{"compound": "LaSb3S6", "space_group": "P21/m", "method": "AMSET without the carriers' screening of phonons (r²SCAN's bands fitted to HSE06's, with spin-orbit coupling)", "mobility of electrons at 300 K by AMSET [cm²/(V s)]": 23, "peak power factor with electrons at 300 K by AMSET [μW/(cm K²)]": 2.5, "Seebeck coefficient with 10¹⁹ electrons per cm³ at 300 K by AMSET [μV/K]": -242, "peak figure of merit with electrons at 300 K for an assumed lattice": 0.07, "mobility of electrons at 300 K by AMSET along the second-best axis [cm²/(V s)]": 19, "rate at which polar phonons scatter electrons in the pure crystal at 300 K [per ps]": 145.7}